{"formula": "Si52N56H16 supercell representing Si-rich amorphous SiN:H with 13 at% H", "case": "reaction Si-Si + HCl → Si-Cl + H-Si of one molecule with one Si-Si bond, mean over 3 typical bonds", "xc": "rev-vdW-DF2 on r2SCAN+rVV10 geometries", "remark": "the same calculation in r2SCAN+rVV10 missed its lab check on reaction energies; the glass is a bond-switching model; many such bonds gave no path; at some sites the attacked bond doesn't fully break", "reaction energy (from the free gas and the empty glass, negative if favourable) [eV]": 0.96}
{"formula": "Σ3 (111)/[1-10] STGB in RhAl crystallising in the CsCl type", "case": "pulled along its normal at 0 K with the lateral lattice held, 28-site bicrystal 4.2 Å across at its narrowest with boundaries 12 Å apart, 450 eV cutoff", "xc": "r2SCAN", "remark": "not checked against measurements; usually a few % past an instability", "ideal tensile strength (the highest normal stress) [GPa]": 20.9}
{"formula": "bixbyite In2O3", "sg": "Ia-3", "case": "interstitial N, net spin 2 μB at charge +1 and 1 μB at charge 0", "xc": "r2SCAN", "remark": "from an extrapolated curve; such values missed their lab check", "relaxation energy (charge 0, from the geometry of charge +1) [eV]": 1.10, "Huang Rhys factor (charge 0, from the geometry of charge +1)": 27}
{"formula": "TaN", "sg": "P-6m2, no. 187", "case": "Na diffusing interstitially", "xc": "r2SCAN", "remark": "not checked against measurements", "migration barrier (along [001]) [eV]": 2.92, "migration barrier (in all three dimensions) [eV]": 3.24, "solution energy at the highest saddle (against bulk Na) [eV]": 13.96}
{"formula": "Al(CH3)2I* on Al-terminated D0₂₃ (tI16) ZrAl3(110)", "xc": "RPBE//rev-vdW-DF2", "remark": "the same calculation in rev-vdW-DF2 missed its lab check; some starts fell apart, so it may be short-lived", "adsorption energy (negative if bound) [eV]": -0.55, "formation energy (against Al(s), CH4(g), HI(g) and H2(g)) [eV]": -0.20}
{"formula": "bare p(2×2) buckled-dimer (100) surface of silicon modified by adding 0.8 HBr per square nanometer", "case": "recoil ejection of SiBr from the surface, kick along the outward normal to the group SiBr as a whole, which has 3 Si-Si bonds to the surface and whose Si lies 2.09 Å below the highest atom, 1.18 nm² cell at 0 K", "xc": "PBEsol on r2SCAN geometries", "remark": "the same calculation in r2SCAN missed its lab check on differences between elements' cohesive energies", "frozen-atom removal energy (to take neutral SiBr far away with every atom frozen) [eV]": 6.30}
{"formula": "the gas-phase dissociative ionization e⁻ + MnCp(CO)(PF3) → Mn(CO)(PF3) + Cp⁺ + 2 e⁻", "xc": "r2SCAN-D4//ωB97X-D3(BJ)", "remark": "not checked against measurements; a ground state's spin is unsure", "thermochemical threshold energy at 0 K [eV]": 11.97}
{"formula": "elementary step Si2Cl6* → 2 SiCl3* on a NiSi2(111) slab with Si termination and 5.2 CO/nm² precoverage", "case": "1.15 nm² cell", "xc": "harmonic transition-state theory on RPBE//rev-vdW-DF2", "remark": "only an estimate, as no saddle converged; may be too fast, as any rise to the separated fragments isn't counted", "log10 of the reaction probability per collision from the gas (300 °C, if the layer doesn't block it)": -25.3}